According to B2GP-PLYP-D3(BJ)//ωB97X-D3(BJ), the gas-phase dissociative electron attachment e⁻ + InH2(OiPr) → InH(OiPr)⁻ + H (remark: not checked against measurements) has a thermochemical threshold energy at 0 K of 0.99 eV.

According to DD-RSH-CAM, Ti on Zr's site in PbZrO3 [Pbam] (remark: this charge state isn't settled) has a distance from the Ti atom to its nearest neighbour, O (charge -3) of 1.98 Å and a displacement of the Ti atom from the lattice site (charge -3) of 0.06 Å.

At the HSE level, interstitial Ga inside the layer of free-standing monolayer GaSe (remark: the same atoms are lower as another defect; not checked against measurements) shows a formation energy when neutral (from solid Ga) of 2.81 eV, a formation energy when neutral (Ga-rich) of 2.81 eV and a formation energy when neutral (Se-rich) of 4.23 eV.

According to GGA-PBEsol, Sb substituting for Si (SbSi) in CaF2-type nickel disilicide (remark: not checked against measurements) has a relaxation volume of 13.4 Å³, a slope of the formation energy with tensile biaxial strain in the (001) plane of -77 meV/% and a slope of the formation energy with tensile strain under uniaxial stress along [100] of -22 meV/%.

According to transition-state theory on optB88-vdW//r2SCAN+rVV10, the reaction O-H* + HfCl4 → O-HfCl3* + HCl at a full inhibitor layer of acetylacetone (enol) (bound by Hacac + OH* → C5H7O2* + H2O; 3.1 per nm²), less one molecule per cell, on a-Ta$_2$O$_5$ slab with 4.7 surface OH per nm² (1.27 nm² surface unit cell, gas-phase pressure of 10 Pa) (remark: not checked against measurements; from a constrained structure, not a true saddle; one patch of a glass that a learned potential made; the slab has a lower form; with estimated vibrations) has a log10 of the net rate per site in s⁻¹, ignoring competing reactions (150 °C) of 3.7, a log10 of the net rate per site in s⁻¹, ignoring competing reactions (250 °C) of 4.1 and a log10 of the net rate per site in s⁻¹, ignoring competing reactions (350 °C) of 4.1.

According to GGA-PBEsol, the band of the twist of SiH2 bonded to Cl and Ge (one mode per cell) at the reacting site after the step SiH2Cl2(g) → SiH2Cl* + Cl* (at neighbouring atoms of two dimers in one row (bare Ge and bare Ge)) on Si(001)-2×1 with adsorbed H on all spectator sites (computational cell 2.4 nm² in area) (remark: not checked against measurements; the product may have lower forms; rough, from few k-points) has an infrared intensity (per cell, summed over both in-plane directions) of 4.3 km/mol.

At the r²SCAN level, LaNi2B2C [I4/mmm] (r2SCAN structure) shows a ballistic conductance per area (across the (001) plane) of 0.434 ×10¹⁵ S/m², a ballistic conductance per area (across the (100) plane) of 0.677 ×10¹⁵ S/m², a ballistic conductance per area (across the (110) plane) of 0.664 ×10¹⁵ S/m², a ballistic conductance per area (across the (101) plane) of 0.655 ×10¹⁵ S/m² and a ballistic conductance per area (across the (111) plane) of 0.655 ×10¹⁵ S/m².

At the r2SCAN+rVV10 level, Al ad-cluster of 4 atoms on a freestanding MoS$_2$ sheet one layer thick, lacking one in 16 of its top S atoms (lowest-energy structure found, unreacted with the surface) (remark: this method missed its lab check) shows an energy per atom relative to the bulk metal of 0.75 eV and a binding energy per atom against free atoms (positive if bound) of 2.99 eV.

At the r2SCAN+rVV10//rev-vdW-DF2 level, the reaction cyclo[C(C(CH3)2)CHCHC(CH3)CHCH]* → cyclo[C(C(CH2)(CH3))CHCHC(CH3)CHCH]* + H* on Ru(0001) (remark: not checked against measurements) shows a reaction energy (each species adsorbed separately) of -0.57 eV.

According to GGA-PBEsol, Mn at the coincidence-site interface joining Cu(001) to TiN(001) (1 solute per 0.83 nm², 13:9 surface unit cell match, twist angle 33.7°, TiN strain 1.5% and 1.5%) (remark: not checked against measurements; an idealized interface, with no sites tried inside the TiN) has a segregation energy from a substitutional site in bulk Cu (negative if bound) (most stable site) of -0.53 eV.

At the r2SCAN+rVV10//rev-vdW-DF2 level, the elementary step SiFI* → SiI* + F* on the Ni-terminated (100) surface of δ-Ni$_2$Si (axes b < a < c) (remark: not checked against measurements; an adsorbate has partly split; a bond is so stretched that an adsorbate may be little more than its pieces) shows a reaction energy (each species adsorbed separately) of 0.87 eV.

According to GGA-PBEsol, magnesium-doped Hf$_{0.5}$Zr$_{0.5}$O$_2$ in the polar Pca2_1 phase, Mg on 3.12% of cation sites with compensating V_O on 1.56% of O sites (biaxially strained (0%) (111) film, single Zr$_{16}$Hf$_{15}$MgO$_{63}$ SQS, coherent polarization reversal through the tetragonal structure) (remark: the same calculation in r2SCAN+rVV10 missed its lab check; real films switch at far lower fields) has an intrinsic coercive field from the path's steepest slope (forward) of 11.1 MV/cm and an intrinsic coercive field from the path's steepest slope (backward) of 10.4 MV/cm.

At the rev-vdW-DF2 level, a parallel-stacked ZrS$_2$ (top)/GaSe (bottom) bilayer in the AbbA BcA configuration (stacking sequence read from the bottom up, capital letters denote anions, lattice-matched by strain) (remark: not checked against measurements) shows a valence band maximum relative to the vacuum above of -6.046 eV and a conduction band minimum relative to the vacuum above of -5.426 eV.

According to r2SCAN+rVV10, w-AlN:Sc with Sc at 27.1% of cation sites (film orientation (0001), biaxial strain 0%, one Al$_{35}$Sc$_{13}$N$_{48}$ SQS, switching path: uniform, via layered hexagonal) (remark: not checked against measurements) has a switching barrier of 273.6 meV per formula unit and an energy of the reversed state relative to the start, with the dopants left in place of 3.0 meV per formula unit.

At the r2SCAN+rVV10 level, the etch step *Ir + *OH + HCl(g) → *Ir-Cl + H2O(g) (HCl turning OH into H2O; once the site has reacted with 1 HCl) on clean IrO$_2$(110) surface (periodic surface cell, 1.20 nm² in area) shows a length of the new Ir-Cl bond in the product of 2.26 Å.

At the transition-state theory on rev-vdW-DF2//r2SCAN+rVV10 level, trimethoxy(propyl)silane adsorbed on amorphous MoO3 with 4.1 OH per nm² (a model of molybdenum's native oxide) (1.46 nm² cell, gas at 10 Pa) (remark: not checked against measurements; one patch of a glass that a learned potential made) shows a log10 of the equilibrium fractional coverage by the intact molecule, ignoring reactions (250 °C) of -6.8.

At the ωB97M-V/SMD//B3LYP-D4 with no outer waters level, [Y(NO$_3$)(H$_2$O)$_7$]2+ in water (capped square antiprismatic, singlet, ligand bound by 2 O; ligand, in any protonation state: nitrate) shows an intrinsic atomic orbital charge on Y of 1.45 e, an intrinsic atomic orbital charge on the NO3 ligand of -0.68 e, a mean intrinsic atomic orbital charge per water ligand of 0.18 e and an intrinsic atomic orbital charge on the most positive H of 0.435 e.

According to HSE, interstitial C near the interface of SiO$_2$ on the polar faces of 4H-SiC (0.5 Å into 4H-SiC from interface 1 (Si-face (0001), SiO$_2$/4H-SiC), 2 C + 1 Si bonds at q = +2, 1 C + 3 Si bonds at q = -2) (remark: one site in one model; a lower state of another sort isn't counted; this method missed its lab check) has an effective correlation energy U (charge 0) of 1.06 eV.

According to r2SCAN+rVV10, w-Al$_{0.75}$Sc$_{0.25}$N:Ga with Ga at 8.33% of cation sites (cell relaxed to zero stress, single Al$_{32}$Sc$_{12}$Ga$_4$N$_{48}$ SQS, all units switched together via the layered hexagonal phase) has a volume per cation site (at the transition state) of 21.49 Å³, a c/a ratio (at the transition state) of 1.285 and a computed band gap (at the transition state) of 2.31 eV.

At the r²SCAN level, an O atom (bonded to 2 In and 2 Zn; 3.69 Å from the defect) at an O vacancy (charge 0; the missing O was bonded to 3 In and 1 Zn; nearest metals Zn at 1.6 Å, In at 2.0 Å, In at 2.3 Å, In at 2.5 Å and Zn at 3.0 Å) in non-crystalline InGaZnO$_4$ (remark: not checked against measurements; a learned potential made the glass; with the core hole its sign may differ) shows an initial-state O 1s binding-energy shift (relative to its element's mean in the defect-free film) of 0.04 eV and an initial-state O 1s binding-energy shift (relative to the same atom without the defect) of 0.11 eV.

At the HISS level, C in an interstitial position ($\mathrm{C_{i}}$) in m-hafnium dioxide (μ$_{tot}$(q = 0) = 0 μB, μ$_{tot}$(q = -1) = 1 μB, q = 0 in a metastable atomic configuration) (remark: one charge is never the lowest (negative U); this method missed its lab check) shows a transition level above valence band (0/-1) of 4.35 eV and a transition level below conduction band (0/-1) of 2.22 eV.

According to CCSD(T)//ωB97X-D3(BJ), gas-phase negative ion formation via e⁻ + Mo(O)H → MoH⁻ + O (remark: not checked against measurements; some of this molecule's thresholds have a large triples correction; a ground state's spin is unsure; spin-contaminated) has a thermochemical threshold energy at 0 K of 5.41 eV.

At the PBEsol ΔSCF on r2SCAN+rVV10 geometries level, a surface Ga atom (bonded to 3 N, and to N of the adsorbate; 0.1 Å below the adsorbate-free surface's top heavy atom) beside reacted SiMe3(NMe2) (split into C4H12NSi (on Ga and N) and CH3 (on Ga)) on clean GaN(10$\bar{1}$0) surface (coverage 1.01 × 10¹⁴ cm⁻²) (remark: its lab check passed, but had no case like this; other products may be lower) shows a core-level Ga 2p3/2 binding-energy shift (relative to the substrate's own line) of 0.16 eV.

According to rev-vdW-DF2, Al(C$_2$H$_5$)$_3$ on the Al/Ni-terminated (110) surface of NiAl at an initial CO coverage of 6.4 nm⁻² (slab area 0.94 × 10⁻¹⁴ cm² per cell) (remark: this method missed its lab check on clean surfaces; it binds differently on the clean surface) has a change in adsorption energy from the clean surface (positive if weaker) of 0.43 eV.